{"compound": "P42/mbc PdSe(100) on R-3m RbErO2(0001)", "method": "r2SCAN+rVV10 with HSE06 band edges", "remark": "4f levels left out", "VBM of PdSe relative to RbErO2 [eV]": -0.0429, "CBM of PdSe relative to RbErO2 [eV]": -4.22}